With PBEsol, we obtain for monoclinic Al2CdSe2Te2 (C2) (+3% biaxial strain in the (001) plane) a volume of 30 Å³ per atom.
Calculations on monoclinic tantalum pentoxide (Cm) (+0.75% shear strain between [001] and [010]) with LAK yield a calculated band gap of 3.8 eV. Experiment gives unstrained Ta2O5 (phase not stated) a band gap of 4.0 eV.